DFT results

compound	space group	case	theory	remark	result
B at the Σ11 (113)[11̄0] STGB of Rh (fcc)	-	interstitial solute, 2.78×10¹⁴ atoms/cm²	r2SCAN + Landauer transport	this method missed its lab check on pure metals' clean boundaries; may not be converged	specific resistance added to the clean boundary's 0.031 fΩ m²; specific resistance 0.225 fΩ m²; mean electron reflection probability 34.6 %; Landauer conductance per area 1.543 ×10¹⁵ S/m²
H adatom on clean β-Mo₂N(001)	-	coverage of 0.69 × 10¹⁴ cm⁻²	RPBE	the same calculation in r2SCAN+rVV10 missed its lab check; the surface is metastable, as it has a lower form	adsorption energy (negative if bound) -2.59 eV; adsorption energy (against half a free H2 molecule) -0.30 eV
dried a-SiO₂ with strained, exposed Si sites and 1.4 free OH/nm²	-	reaction [C6H5N]H* + MoO2Cl2 → [C6H5N]MoO2Cl* + HCl at a full inhibitor layer of aniline (bound by aniline → C6H6N* + H*; 1.4 per nm²), surface cell area 1.45 nm², p = 10 Pa	transition-state theory on r2SCAN+rVV10	not checked against measurements; one patch of a glass that a learned potential made; the slab has a lower form; with estimated vibrations	Arrhenius activation energy of the reaction from the adsorbed state (400 °C) 1.28 eV; log10 of the prefactor of the reaction from the adsorbed state in s⁻¹ (400 °C) 13.2; log10 of the rate constant of the reaction from the adsorbed state in s⁻¹ (400 °C) 3.6; log10 of the reverse rate constant in s⁻¹ (400 °C) 9.0; log10 of the reaction probability per collision (400 °C) -9.4
amorphous multicomponent oxide with In, Ga and Zn cations in a mole ratio of 1:2:1	-	O atom (of those within 4 Å) whose 1s level changes most at an O vacancy (charge +2)	LAK with a full core hole on r2SCAN geometries	such values missed their lab check; a learned potential made the glass; some sites include a lasting rearrangement of the glass	shift of the centroid of the O K-edge absorption (relative to the same atom without the defect, mean over 16 sites) -0.08 eV; shift of the centroid of the O K-edge absorption (relative to the same atom without the defect, lowest of 16 sites) -0.61 eV; shift of the centroid of the O K-edge absorption (relative to the same atom without the defect, highest of 16 sites) 0.82 eV; scatter (1σ) of the shift of the centroid of the O K-edge absorption (over 16 sites) 0.34 eV
In–P bond-breaking step in the wet etching of InP (modeled by the In(OH)₂(H₂O)-PH₂ cluster) by CH3COOH(aq)	-	1 M etchant, 3 more waters treated explicitly, bond from the metal to the incoming group forms first	ωB97M-V/SMD//B3LYP-D4	this method missed its lab check; includes the metal's uptake of water; the metal may hold too few waters	electronic energy of the third intermediate relative to the separated reactants (with the bond whole and a new group other than water on the metal) -66.7 kJ/mol; electronic energy of the fourth transition state relative to the separated reactants (In-P breaks) -60.0 kJ/mol; electronic energy of the product complex relative to the separated reactants -59.7 kJ/mol
Si(001)-(2×1):H surface, apart from the reacting sites	-	reaction Ga(CH3)3(g) → Ga(CH3)2* + CH3* (dissociative adsorption) at the two atoms of one dimer (bare Ge and bare Ge), surface cell area 2.36 nm²	HSE06-D3(BJ)//r2SCAN+rVV10	not checked against measurements	adsorption energy before reaction (negative if bound) -0.77 eV; reaction energy (from the separated reactants to the product) -2.46 eV
O₆Pb₂TiZr	R3m	interstitial chromium atom (Crᵢ)	r²SCAN	-	distance from the Cr atom to its nearest neighbour, O (charge +6) 1.71 Å; distance from the Cr atom to its nearest neighbour, O (charge +5) 1.72 Å; distance from the Cr atom to its nearest neighbour, O (charge +4) 1.83 Å; distance from the Cr atom to its nearest neighbour, O (charge +3) 1.93 Å; distance from the Cr atom to its nearest neighbour, O (charge +2) 1.97 Å
zinc-blende GaP	F-43m	Sb on Ga's site, neutral	r2SCAN + T-matrix and Boltzmann transport	this method missed its lab check; its structure depends on the supercell's size	lattice thermal conductivity at 300 K (1e17 defects/cm³) 101 W/(m K); lattice thermal conductivity at 300 K (1e18 defects/cm³) 86.6 W/(m K); lattice thermal conductivity at 300 K (1e19 defects/cm³) 53.3 W/(m K); lattice thermal conductivity at 300 K (1e20 defects/cm³) 23.3 W/(m K)
reaction 2 RuCl4(g) + 7/3 Si3H8(g) → Ru2Si3(s) + 4 SiCl2(g) + 28/3 H2(g)	-	-	ωB97M(2) with measured sublimation enthalpies and rev-vdW-DF2's formation energy of the solid	the same calculation in ωB97M-V missed its lab check	reaction enthalpy at 298 K -9.74 eV
beta-N₄Si₃	-	oxygen atom occupying a nitrogen lattice site (ON), charge -2, spin 1/2, on the N site with 3 Si at a mean 1.74 Å, about C1 symmetry, nucleus: Si with 4 N at 1.71 to 1.74 Å, 5.1 Å from the atom with the most spin	r2SCAN on HSE06 geometries	this charge is never the stable one	net spin on the atom (in its Voronoi cell) 0.007 electrons
clean (110) surface of tungsten	-	tetrakis(dimethylamido)hafnium adsorbed on a full inhibitor layer of butanoic acid (bound by nPrCOOH → C4H7O* + O* + ½ H2; 4.0 per nm²), 1.48 nm² surface unit cell	transition-state theory on optB88-vdW//r2SCAN+rVV10	not checked against measurements; with estimated vibrations	Arrhenius activation energy of molecular desorption (250 °C) 1.08 eV; log10 of the rate constant of molecular desorption in s⁻¹ (150 °C) 6.2; log10 of the rate constant of molecular desorption in s⁻¹ (250 °C) 8.7; log10 of the rate constant of molecular desorption in s⁻¹ (350 °C) 10.3
bimolecular oxidative-addition reaction between Pt(CH₃)₂(g) and CH₄(g) producing PtH(CH₃)₃(g)	-	-	ωB97M-V//ωB97X-D3(BJ)	this method missed its lab check on transition metals' reaction enthalpies; a species has a lower, rearranged form	reaction enthalpy at 298 K 90.8 kJ/mol; Gibbs energy of reaction at 100 °C and 1 bar 139.9 kJ/mol; Gibbs energy of reaction at 200 °C and 1 bar 153.1 kJ/mol; Gibbs energy of reaction at 300 °C and 1 bar 166.1 kJ/mol; Gibbs energy of reaction at 400 °C and 1 bar 178.8 kJ/mol
amorphous InGaZnO4 (cooled at 3 K/ps)	-	O atom (neighbours Ga at 1.92 Å (which has 4 O), Zn at 1.94 Å (4 O), Ga at 2.00 Å (4 O), Ga at 2.18 Å (5 O); 2.53 Å from the defect) at interstitial H (charge 0; as H on metal; nearest metals Zn at 1.8 Å, Zn at 2.1 Å, In at 2.6 Å, Zn at 2.8 Å and In at 3.1 Å)	LAK on r2SCAN geometries	a learned potential made the glass; the structure isn't a minimum in HSE06; this form is never the stable one in HSE06	net s spin on the atom (in its PAW sphere) 0.003 electrons; net p spin on the atom (in its PAW sphere) 0.051 electrons
interstitial C at the Al₃Sc(111)/Ti(0001) coincidence interface	-	A = 0.87 nm² per solute, coincidence lattice of 1:4 surface meshes, azimuthal rotation 0°, Ti strained by -1.6% and -1.6%	r²SCAN	not checked against measurements; an idealized interface, with no sites tried inside the Ti; a lower, rearranged form isn't counted; the conductor would break within itself first	free-surface segregation energy from an interstitial site in bulk Al3Sc (negative if bound) (solute on the Ti fracture surface) -1.30 eV
[Sn(H₃SiO₄)(OH)₃(H₂O)₂] dissolved in water	-	distorted octahedral, singlet, ligand bound by 1 O, protonated at O ×3; ligand, in any protonation state: silicate	ωB97M-V/SMD//B3LYP-D4 with no outer waters	-	HOMO energy -10.896 eV; LUMO energy (may be a diffuse state) 0.203 eV; continuum solvation energy -180.5 kJ/mol; dipole moment 9.44 D
amorphous multicomponent oxide with In, Ga and Zn cations in a mole ratio of 4:2:3	-	O atom (bonded to 2 In and 1 Ga at 1.84 to 2.14 Å), quenched sample no. 2, free of defects	LAK on r2SCAN geometries	such values missed their lab check; a learned potential made the glass; the sign means little, as η is near 1	quadrupole coupling C_Q of ¹⁷O -3.24 MHz
CH₃N(CH₃)CH₂CHN(CH₂)CH₂ adsorbed on the (111) facet of NiSi₂ with Si as the terminating layer	-	-	optB88-vdW//rev-vdW-DF2	the same calculation in rev-vdW-DF2 missed its lab check	formation energy (against CH4(g), NH3(g) and H2(g)) 5.06 eV
amorphous oxide of In and Zn in the atomic ratio 2:1	-	In atom (with a share of the trapped electrons; neighbours O at 2.14, 2.16, 2.20 and 2.42 Å; nearest metal In at 2.80 Å; 2.84 Å from the defect) at interstitial H (charge -1; as a hydroxyl; nearest metals In at 2.5 Å, In at 2.8 Å, In at 2.8 Å, In at 3.1 Å and In at 3.4 Å)	r2SCAN ΔSCF	not checked against measurements; a learned potential made the glass; metals trap two of the electrons, and in HSE06 such forms are almost never as stable as charge +1; includes a lasting rearrangement of the glass; without the cell's charged background, about 0.2 eV higher per unit of positive charge	core-level In 3d binding-energy shift (relative to its element's mean in the defect-free film) -0.40 eV
(3-aminopropyl)triethoxysilane adsorbed on Si(100)-(2×1), with one OH and one H on each dimer, and every OH on the same side of the row	-	coverage 0.42 × 10¹⁴ cm⁻², molecular state	r2SCAN+rVV10	-	net Bader charge on the adsorbate 0.11 e; vacuum level shift on adsorption -0.48 eV
the aqueous cleavage of the Si-O bond of SiF3-OAs(OH)2 (a cluster model of arsenic-doped oxide) by water (helped by H3PO4)	-	3 further explicit waters, etchant at 1 mol/L, associative path	ωB97M-V/C-PCM//B3LYP-D4	this method missed its lab check	Gibbs energy of the third intermediate relative to the separated reactants (adduct, 25 °C) 30.0 kJ/mol; Gibbs energy of the product complex relative to the separated reactants (25 °C) 42.6 kJ/mol
diamond-cubic Ge	Fd-3m	interstitial Co, in its lowest form at each charge	HSE06	-	relaxation volume (charge +1, Fermi level at the valence band top) 8.1 Å³; relaxation volume (charge +1, Fermi level at the conduction band bottom) 16.2 Å³; slope of the formation energy with tensile biaxial strain in the (001) plane (charge +1, Fermi level at the valence band top) -48 meV/%; slope of the formation energy with tensile strain under uniaxial stress along [110] (charge +1, Fermi level at the valence band top) -23 meV/%
ion-pair production in the gas phase (e + PBr₃ → PBr₂⁺ + Br⁻ + e)	-	-	CCSD(T)//ωB97X-D3(BJ)	not checked against measurements	thermochemical threshold energy at 0 K 7.66 eV
clean molybdenum (110) surface	-	reaction H2O → OH* + H* (dissociative adsorption), surface cell area 1.12 nm²	RPBE//r2SCAN+rVV10	not checked against measurements	adsorption energy before reaction (negative if bound) -0.29 eV; reaction energy (from the separated reactants to the product) -1.43 eV
process e⁻ + ZnF(OH) → ZnF⁻ + OH (DEA, gas phase)	-	-	ωB97M-V//ωB97X-D3(BJ)	not checked against measurements	thermochemical threshold energy at 0 K 2.14 eV
a-SiCN:H with 39 at.% H (modeled as Si₃₆N₂₂C₂₈H₅₄)	-	one NH3 molecule, at the limiting aperture of a single model cell, centered 1.9 Å from the closest atom of the undeformed glass, with a nearest contact of 2.02 Å from diffusant N to network H	r2SCAN on r2SCAN+rVV10 geometries	not checked against measurements; the glass is a bond-switching model	barrier to permeation (highest point of the easiest path through the glass, relative to the free gas) 0.45 eV; barrier to diffusion (highest point of the easiest path through the glass, relative to the lowest site) 0.83 eV
a Si dangling bond (backed by three C) near the interface of Al2O3 on 4H-SiC(0001)	-	0.9 Å into the 4H-SiC from interface 1, the Si face, (0001), of 4H-SiC against Al2O3	HSE06	one site in one model; this method failed its lab check	transition level above valence band of 4H-SiC (+1/0) 1.66 eV; transition level below conduction band of 4H-SiC (+1/0) 1.48 eV; transition level above valence band of amorphous Al2O3 (+1/0) 3.25 eV; transition level below conduction band of amorphous Al2O3 (+1/0) 2.18 eV; transition level above valence band of 4H-SiC (0/-1) 2.52 eV; transition level below conduction band of 4H-SiC (0/-1) 0.61 eV
the gas-phase ion-pair formation e⁻ + ZnCl2(C2H4) → ZnCl2⁻ + C2H4⁺ + e⁻	-	-	r2SCAN-D4//ωB97X-D3(BJ)	not checked against measurements	thermochemical threshold energy at 0 K 9.33 eV
single potassium adatom on an unsupported perfect monolayer of h-BN	-	-	r2SCAN+rVV10	not checked against measurements	barrier to pass through the sheet from where it lands 11.08 eV
Cl substituting for Ti at the coincidence interface of C54 TiSi2(001) with Si-terminated 3C-SiC(111)	-	one solute atom per 0.59 nm², matched at 3:7 surface cells, rotated by 10.7°, SiC strained by 1.6% and 1%, with a the shortest axis and c the longest	r²SCAN	this method missed its lab check; an idealized interface, with no sites tried inside the SiC; the two sides sheared, so it depends on the coverage; includes a transfer of charge that parted faces wouldn't have	Rice-Wang change in the work of separation per solute atom (negative if embrittling) (solute on the SiC fracture surface) -3.62 eV; change in the work of separation per area (solute on the SiC fracture surface) -0.98 J/m²
rock-salt NZr	-	carbon atom occupying a nitrogen lattice site (CN)	RPBE	not checked against measurements	relaxation volume 2.0 Å³; slope of the formation energy with tensile biaxial strain in the (001) plane -46 meV/%; slope of the formation energy with tensile strain under uniaxial stress along [100] -19 meV/%
gas-phase dissociative ionization e⁻ + Hnacnac → CH3NC(CH3)CHC(CH3)NH + CH3⁺ + 2 e⁻	-	parent molecule: N,N'-dimethyl-2,4-pentanediimine (enamine)	PBE0-D3(BJ)//ωB97X-D3(BJ)	-	thermochemical threshold energy at 0 K 13.12 eV
single gas-phase pair of neutral Nb and Re atoms	-	lowest electronic state found, relative to the separated-atom limit	scalar-relativistic PBE0	not checked against measurements	interaction energy (0.35 Å apart) 10305.5 eV; interaction energy (0.4 Å apart) 7070.1 eV; interaction energy (0.45 Å apart) 4949.8 eV; interaction energy (0.5 Å apart) 3486.9 eV; interaction energy (0.6 Å apart) 1847.2 eV; interaction energy (0.7 Å apart) 1055.4 eV